PBE gives tetragonal LaCeNiO4 (space group I4mm) ((001) in-plane biaxial strain of -1.5%) (remark: doubtful) a lattice strain perpendicular to the (001) planes of 1.132 %. PBE+D3(BJ) predicts that tetragonal CdTeMoO6 (space group P-421m) ((001) in-plane biaxial strain of +2.4%) has a lattice strain perpendicular to the (001) planes of -1.702 %. PBEsol gives tetragonal FePdNiPt (space group P4/mmm) ((001) in-plane biaxial strain of -1.2%) a lattice strain perpendicular to the (001) planes of 1.528 %.